## Cr2B (space group C2/m)
r2SCAN meta-GGA results
3d-projected electron count per Cr site in the occupied bands: 5.1
occupied Cr 3d band centre relative to E_F: -2.53 eV
2p-projected electron count per B site in the occupied bands: 2.6
occupied B 2p band centre relative to E_F: -4.63 eV

## monoclinic Sr2NbMoO6 (space group #12)
r²SCAN+U results
4d-projected electron count per Nb site in the occupied bands: 2.6
occupied Nb 4d band center relative to the valence band maximum: -5.43 eV
4d-projected electron count per Mo site in the occupied bands: 4.1
occupied Mo 4d band center relative to the valence band maximum: -3.27 eV
2p-projected electron count per O site in the occupied bands: 5.1
occupied O 2p band center relative to the valence band maximum: -4.01 eV

## tetragonal YCoNiGe2 (space group #119)
r2SCAN meta-GGA results
4s-projected electron count per Ge site in the occupied bands: 1.4
occupied Ge 4s band centre relative to E_F: -9.42 eV
4p-projected electron count per Ge site in the occupied bands: 3.1
occupied Ge 4p band centre relative to E_F: -3.60 eV

## monoclinic CeRuIn (space group #12)
r2SCAN meta-GGA results
5d-projected electron count per Ce site in the occupied bands: 2.4
occupied Ce 5d band centre relative to E_F: -2.54 eV
4f-projected electron count per Ce site in the occupied bands: 1.1
occupied Ce 4f band centre relative to E_F: -1.49 eV
4d-projected electron count per Ru site in the occupied bands: 7.2
occupied Ru 4d band centre relative to E_F: -2.58 eV

## triclinic C16H12F4N2O3S (space group #2)
r²SCAN+rVV10 results
2p-projected electron count per N site in the occupied bands: 3.9
occupied N 2p band center relative to the valence band maximum: -5.12 eV
3p-projected electron count per S site in the occupied bands: 3.7
occupied S 3p band center relative to the valence band maximum: -3.21 eV
2p-projected electron count per F site in the occupied bands: 5.2
occupied F 2p band center relative to the valence band maximum: -6.13 eV

## tetragonal TiMnRhAl (space group #119)
r2SCAN meta-GGA results
3d-projected electron count per Ti site in the occupied bands: 2.9
occupied Ti 3d band center relative to the valence band maximum: -2.25 eV
3d-projected electron count per Mn site in the occupied bands: 5.7
occupied Mn 3d band center relative to the valence band maximum: -2.93 eV
4d-projected electron count per Rh site in the occupied bands: 8.3
occupied Rh 4d band center relative to the valence band maximum: -3.34 eV

## hexagonal U3Cu2Sb3 (space group #194)
r2SCAN meta-GGA results
6d-projected electron count per U site in the occupied bands: 2.5
5f-projected electron count per U site in the occupied bands: 3.1
occupied U 5f band centre relative to E_F: -0.60 eV
3d-projected electron count per Cu site in the occupied bands: 9.7
occupied Cu 3d band centre relative to E_F: -3.55 eV
5s-projected electron count per Sb site in the occupied bands: 1.4

## monoclinic MgGeI4 (space group #12)
r²SCAN+rVV10 results
4s-projected electron count per Ge site in the occupied bands: 2.0
occupied Ge 4s band center relative to the valence band maximum: -6.50 eV
4p-projected electron count per Ge site in the occupied bands: 1.9
5p-projected electron count per I site in the occupied bands: 5.4
occupied I 5p band center relative to the valence band maximum: -2.17 eV

## orthorhombic Cs4AuI3 (space group #65)
r²SCAN+rVV10 results
5p-projected electron count per Cs site in the occupied bands: 6.0
occupied Cs 5p band center relative to the valence band maximum: -7.33 eV
5d-projected electron count per Au site in the occupied bands: 10
occupied Au 5d band center relative to the valence band maximum: -0.95 eV
5p-projected electron count per I site in the occupied bands: 5.7
occupied I 5p band center relative to the valence band maximum: -0.85 eV

## orthorhombic Eu2TiO5 (space group #62)
r2SCAN meta-GGA results
2p-projected electron count per O site in the occupied bands: 4.8
occupied O 2p band center relative to the valence band maximum: -2.68 eV

## rhombohedral ZnNiTi(PO4)3 (space group #161)
r²SCAN+U results
3p-projected electron count per P site in the occupied bands: 1.0
occupied P 3p band centre relative to E_F: -5.55 eV
2p-projected electron count per O site in the occupied bands: 5.0
occupied O 2p band centre relative to E_F: -3.40 eV

## tetragonal PrScGe (space group #139)
r2SCAN meta-GGA results
5d-projected electron count per Pr site in the occupied bands: 2.2
occupied Pr 5d band centre relative to E_F: -1.58 eV
3d-projected electron count per Sc site in the occupied bands: 1.7
occupied Sc 3d band centre relative to E_F: -1.46 eV
4s-projected electron count per Ge site in the occupied bands: 1.4
occupied Ge 4s band centre relative to E_F: -8.24 eV

## orthorhombic PdIn3 (space group #62)
r2SCAN meta-GGA results
4d-projected electron count per Pd site in the occupied bands: 9.3
occupied Pd 4d band centre relative to E_F: -3.69 eV
5s-projected electron count per In site in the occupied bands: 1.1
occupied In 5s band centre relative to E_F: -5.49 eV
5p-projected electron count per In site in the occupied bands: 1.9
occupied In 5p band centre relative to E_F: -3.66 eV

## monoclinic AgScTe3 (space group #11)
r²SCAN+rVV10 results
5p-projected electron count per Te site in the occupied bands: 4.5
occupied Te 5p band centre relative to E_F: -3.28 eV

## hexagonal CsSb4O6Br (space group #191)
r²SCAN+rVV10 results
5p-projected electron count per Cs site in the occupied bands: 6.0
occupied Cs 5p band center relative to the valence band maximum: -6.24 eV
5s-projected electron count per Sb site in the occupied bands: 1.5
occupied Sb 5s band center relative to the valence band maximum: -5.96 eV
5p-projected electron count per Sb site in the occupied bands: 1.6
occupied Sb 5p band center relative to the valence band maximum: -3.43 eV

## tetragonal CsNa2MnO4 (space group #121)
r²SCAN+U results
5p-projected electron count per Cs site in the occupied bands: 5.9
occupied Cs 5p band center relative to the valence band maximum: -7.66 eV
3d-projected electron count per Mn site in the occupied bands: 4.8
occupied Mn 3d band center relative to the valence band maximum: -4.34 eV
2p-projected electron count per O site in the occupied bands: 5.0
occupied O 2p band center relative to the valence band maximum: -2.86 eV

## Ho2Pt9Ge3 (space group C2/c)
r2SCAN meta-GGA results
5d-projected electron count per Ho site in the occupied bands: 2.1
occupied Ho 5d band centre relative to E_F: -3.66 eV
5d-projected electron count per Pt site in the occupied bands: 9.0
occupied Pt 5d band centre relative to E_F: -3.69 eV
4s-projected electron count per Ge site in the occupied bands: 1.4
occupied Ge 4s band centre relative to E_F: -10.06 eV

## hexagonal BaNi9P5 (space group #194)
r2SCAN meta-GGA results
5p-projected electron count per Ba site in the occupied bands: 6.0
occupied Ba 5p band centre relative to E_F: -13.12 eV
3d-projected electron count per Ni site in the occupied bands: 8.9
occupied Ni 3d band centre relative to E_F: -2.39 eV
3p-projected electron count per P site in the occupied bands: 3.9
occupied P 3p band centre relative to E_F: -5.07 eV

## orthorhombic La2GaSi (space group #38)
r2SCAN meta-GGA results
4p-projected electron count per Ga site in the occupied bands: 2.1
occupied Ga 4p band centre relative to E_F: -1.92 eV
3p-projected electron count per Si site in the occupied bands: 2.9
occupied Si 3p band centre relative to E_F: -2.14 eV

## Tl3MgCd2F9 (space group P-3m1)
r2SCAN meta-GGA results
2p-projected electron count per F site in the occupied bands: 5.7
occupied F 2p band center relative to the valence band maximum: -2.20 eV

## VCr3Mn2 (space group Cm)
r2SCAN meta-GGA results
3d-projected electron count per V site in the occupied bands: 4.0
occupied V 3d band centre relative to E_F: -1.96 eV
3d-projected electron count per Cr site in the occupied bands: 5.1
occupied Cr 3d band centre relative to E_F: -2.56 eV
3d-projected electron count per Mn site in the occupied bands: 5.6
occupied Mn 3d band centre relative to E_F: -3.39 eV

## ZnV2O6 (space group Pbcn)
r2SCAN meta-GGA results
3d-projected electron count per Zn site in the occupied bands: 9.9
occupied Zn 3d band center relative to the valence band maximum: -4.30 eV
3d-projected electron count per V site in the occupied bands: 2.9
occupied V 3d band center relative to the valence band maximum: -3.36 eV
2p-projected electron count per O site in the occupied bands: 4.8
occupied O 2p band center relative to the valence band maximum: -2.59 eV

## orthorhombic In2GaI3 (space group #71)
r²SCAN+rVV10 results
5p-projected electron count per I site in the occupied bands: 5.2
occupied I 5p band center relative to the valence band maximum: -3.00 eV

## Yb3Al5O12 garnet
r2SCAN meta-GGA results
2p-projected electron count per O site in the occupied bands: 5.1
occupied O 2p band center relative to the valence band maximum: -2.61 eV

## FeSc(AsO4)2 (space group I-4m2)
r²SCAN+U results
3d-projected electron count per Fe site in the occupied bands: 5.6
occupied Fe 3d band center relative to the valence band maximum: -5.85 eV
3d-projected electron count per Sc site in the occupied bands: 1.1
occupied Sc 3d band center relative to the valence band maximum: -2.74 eV
4s-projected electron count per As site in the occupied bands: 0.5
occupied As 4s band center relative to the valence band maximum: -8.33 eV

## tetragonal TaNb4Sb4 (space group #87)
r2SCAN meta-GGA results
5p-projected electron count per Sb site in the occupied bands: 3.3
occupied Sb 5p band centre relative to E_F: -3.30 eV

## Pt3Ag7 (space group C2/m)
r2SCAN meta-GGA results
5d-projected electron count per Pt site in the occupied bands: 9.3
occupied Pt 5d band centre relative to E_F: -2.18 eV
4d-projected electron count per Ag site in the occupied bands: 9.8
occupied Ag 4d band centre relative to E_F: -4.44 eV

## tetragonal BaRhPdSb2 (space group #129)
r2SCAN meta-GGA results
5p-projected electron count per Ba site in the occupied bands: 6.0
occupied Ba 5p band centre relative to E_F: -13.30 eV
4d-projected electron count per Rh site in the occupied bands: 8.5
occupied Rh 4d band centre relative to E_F: -2.41 eV
4d-projected electron count per Pd site in the occupied bands: 9.4
occupied Pd 4d band centre relative to E_F: -2.97 eV

## orthorhombic Sc7Pd2Te2 (space group #44)
r2SCAN meta-GGA results
3d-projected electron count per Sc site in the occupied bands: 1.8
occupied Sc 3d band centre relative to E_F: -1.64 eV
4d-projected electron count per Pd site in the occupied bands: 9.2
occupied Pd 4d band centre relative to E_F: -3.81 eV
5s-projected electron count per Te site in the occupied bands: 1.7
occupied Te 5s band centre relative to E_F: -12.61 eV

## hexagonal Ba2RhGa3 (space group #194)
r2SCAN meta-GGA results
5p-projected electron count per Ba site in the occupied bands: 5.9
occupied Ba 5p band centre relative to E_F: -13.84 eV
4d-projected electron count per Rh site in the occupied bands: 8.5
occupied Rh 4d band centre relative to E_F: -2.09 eV
4s-projected electron count per Ga site in the occupied bands: 1.3
occupied Ga 4s band centre relative to E_F: -5.87 eV

## tetragonal Sc2TiPtN (space group #123)
r2SCAN meta-GGA results
2p-projected electron count per N site in the occupied bands: 4.2
occupied N 2p band centre relative to E_F: -4.77 eV

## orthorhombic KAgPb2 (space group #63)
r2SCAN meta-GGA results
3p-projected electron count per K site in the occupied bands: 6.0
occupied K 3p band centre relative to E_F: -15.27 eV
4d-projected electron count per Ag site in the occupied bands: 9.8
occupied Ag 4d band centre relative to E_F: -5.03 eV
6s-projected electron count per Pb site in the occupied bands: 1.8
occupied Pb 6s band centre relative to E_F: -8.52 eV